Computed values

Calculations on Cd2 Cs2 Se1 Te2 (space group #12) with r²SCAN+rVV10 yield a ⟨q_Bader⟩(Cs) of 0.78 e, a ⟨q_Bader⟩(Cd) of 0.64 e, a ⟨q_Bader⟩(Te) of -0.87 e and a ⟨q_Bader⟩(Se) of -1.11 e.
With DFT (r2SCAN), we obtain for Sr2ZrPt4Ga3 (space group P-4m2) a number of 4p electrons per gallium atom in filled states of 2.4 and a centre of gravity of the occupied Ga 4p states with respect to the Fermi energy of -3.16 eV.
Calculations on Al1 Bi1 Hf2 Pt2 (space group #122) with DFT (r2SCAN) yield a modulus of rigidity (G) of 64.6 GPa, a Young's modulus E of 168 GPa, a transverse contraction ratio of 0.30, a ρ_calc of 12.9 g/cm^3, a bulk modulus of elasticity of 141 GPa and an elastic anisotropy (universal index) of 0.10.
Calculations on Ag1 In5 Zr2 (space group #55) with DFT (r2SCAN) yield a number of 5p electrons per indium atom in filled states of 2.1 and a centre of gravity of the occupied In 5p states with respect to the Fermi energy of -3.61 eV.
With r²SCAN+rVV10, we obtain for La6SbTe3S2 (space group C2/m) a dip position in the reflection spectrum of 660 nm and a reflectance R(λ_dip) of 13 %.
With DFT (r2SCAN), we obtain for Ge1 Ir2 Ti1 (space group #139) an unscreened intraband plasma energy of 3.18 eV, a smallest principal value of unscreened ħω_p of 2.21 eV, a ħω of the lowest plasmon of 15.78 eV, an opaque-surface solar absorptance α_sol of 46 %, a visible light transmittance of a 10 nm film of 19 % and a width of the hyperbolic region of 0.00 eV.
With r²SCAN+U, we obtain for As1 Ca2 Mn1 O6 (space group #11) a B/G of 1.84, a longitudinal sound velocity of 7.73 km s⁻¹, a shear-wave speed c_s of 4.34 km s⁻¹, a mean sound velocity v_m of 4.83 km s⁻¹, a Debye temperature T_D of 651 K and a minimum lattice contribution to the thermal conductivity of 1.9 W/(m·K).
Calculations on Cd1 Fr1 Li1 Se2 (space group #119) with r²SCAN+rVV10 yield a number of 4d electrons per cadmium atom in filled states of 10, a Cd 4d-band center vs. VBM (occupied states) of -7.81 eV, a number of 4p electrons per selenium atom in filled states of 5.2 and a Se 4p-band center vs. VBM (occupied states) of -1.37 eV.
Calculations on Cu10 La1 Mg1 (space group #47) with DFT (r2SCAN) yield a volume-specific absorption cross-section σ_abs/V of a small sphere in H₂O (400–700 nm) of 21 μm²/μm³ and a volume-specific absorption cross-section σ_abs/V of a small sphere in H₂O (700–1350 nm) of 3.3 μm²/μm³.
Calculations on Cr1 O6 Rh1 Sn1 (space group #102) with r²SCAN+U yield a relative change in magnetic moment per unit volumetric strain, (dM/M)/(dV/V) of 1.26 and a bulk modulus of elasticity of 222 GPa.
With DFT (r2SCAN), we obtain for ordered Rh2ZnIn0.5Ga0.5 (space group #123) a Rh 4d projected DOS at the Fermi level (states/eV per Rh atom) of 0.45, a Zn 3d projected DOS at the Fermi level (states/eV per Zn atom) of 0.012, an In 5s projected DOS at the Fermi level (states/eV per In atom) of 0.031, an In 5p projected DOS at the Fermi level (states/eV per In atom) of 0.13, a Ga 4s projected DOS at the Fermi level (states/eV per Ga atom) of 0.026 and a Ga 4p projected DOS at the Fermi level (states/eV per Ga atom) of 0.13.
With DFT (r2SCAN), we obtain for ordered Fe3Ge0.5Si0.5 (space group #123) (remark: metallic, and in good metals electrons carry most of the heat) an electronic contribution to the thermal conductivity (WF law, PBEsol, 300 K) of 25 W/(m·K), a B/G of 2.22, a longitudinal sound velocity of 6.00 km s⁻¹, a shear-wave speed c_s of 3.18 km s⁻¹, a mean sound velocity v_m of 3.56 km s⁻¹, a Debye temperature T_D of 463 K and a minimum lattice contribution to the thermal conductivity of 1.3 W/(m·K).
Calculations on C12H24Si3 (space group Fdd2) with hybrid DFT (HSE06) yield a computed E_g^dir of 5.95 eV and a computed band gap including spin-orbit coupling of 5.87 eV.
Calculations on K2 Mg1 Pa2 Se6 (space group #12) with r²SCAN+rVV10 yield an EFG V_zz (K) of -1.42 ×10²¹ V/m², a η of the EFG at K of 0.04, a magnitude of e²qQ/h at the K site of 2.08 MHz, a highest pure quadrupole resonance frequency of potassium of 1.04 MHz, an EFG V_zz (Mg) of -0.37 ×10²¹ V/m² and a η of the EFG at Mg of 0.18.
Calculations on ordered Sr0.5Ca0.5Sn3 (space group #123) with DFT (r2SCAN) (remark: metallic, and in good metals electrons carry most of the heat) yield a B/G of 1.81, a longitudinal sound velocity of 3.60 km s⁻¹, a shear-wave speed c_s of 2.03 km s⁻¹, a mean sound velocity v_m of 2.26 km s⁻¹, a Debye temperature T_D of 223 K and a minimum lattice contribution to the thermal conductivity of 0.47 W/(m·K).
With DFT (r2SCAN), we obtain for In2O3 (space group R-3) a conduction-band density-of-states effective mass of 0.21 m0, a conduction band effective density of states N_c at room temperature of 2.4e+18 cm^-3, a CB1–CB2 separation of 3.91 eV, an effective hole mass of 3.0 m0, a density of states effective mass of holes of 11 m0 and a 300 K effective density of valence-band states N_V of 9.2e+20 cm^-3.